Calculated properties

GGA-PBE run on monoclinic ordered GeSn₁.₅Si₀.₅N₄ (Pm) finished: incompressibility = 142 GPa
PBE+D3(BJ) run on cubic ordered AlAs₀.₇₅P₀.₂₅ (P-43m) finished: incompressibility = 76 GPa
GGA-PBE run on tetragonal Ru₂Pt₂NiAl₅ (P4mm) finished: incompressibility = 186 GPa
MACE-MPA-0+D3(BJ) (machine-learned potential) run on monoclinic Bi₂InSbTe₆ (Pm) finished: incompressibility = 35 GPa
MACE-MPA-0+D3(BJ) (machine-learned potential) run on monoclinic Au₂SbAsO₈ (C2) (remark: doubtful: it relaxed to a cell whose proportions differ from the given one's by over 8%) finished: incompressibility = 20 GPa
PET-MAD-S 1.6 (machine-learned potential) run on trigonal InGa₂Al₃P₆ (P31m) finished: incompressibility = 78 GPa
DFT-LDA run on monoclinic SnSi₅ (C2/m) finished: incompressibility = 83 GPa
GGA-PBE run on monoclinic Al₆Sb₅P (Cm) finished: incompressibility = 54 GPa